Calculated properties

Crystal	Space group	Functional	Formation energy [eV per atom]	experiment
Hf2ZrMoO (hafnium zirconium molybdenum oxide)	P4/mmm	GGA-PBEsol	-1.15	-
YSiHBrF3	Cmcm	r²SCAN	-2.66	-
CsRb2Fe8Te8 (cesium rubidium iron telluride)	Immm	r²SCAN	-0.42	-
V4CAs3	P6_3/mmc	r²SCAN	-0.57	-
Sr2CaSnSe2S2	Cm	r²SCAN+rVV10	-1.92	-
W2Si2AsP5	P3m1	rev-vdW-DF2	-0.25	-
In2TiS5 (indium titanium sulfide)	C2/m	r²SCAN+rVV10	-0.98	-
NiPtS2Cl2	P2/m	r²SCAN+rVV10	-0.57	-
Pt2TaO6 (platinum tantalum oxide)	P4_2/mnm	r²SCAN	-1.45	-
pyrite FeS2	Pa-3	r²SCAN	-0.51	formation enthalpy = -41 kcal/mol (298 K)
MgGa3ZrN5	R3m	r²SCAN	-0.97	-
Si2B	I4_1/amd	r²SCAN	0.17	-
Ba3GaBi3PF2	Pma2	r²SCAN+rVV10	-1.74	-
Rb4Cd7In3Sb13 (rubidium cadmium indium antimonide)	R3m	r²SCAN+rVV10	-0.31	-
Ca-La-Ir compound Ca3LaIr	Pm-3m	r²SCAN	-0.06	-
NaAcS2 (sodium actinium sulfide)	R-3m	r²SCAN+rVV10	-2.10	-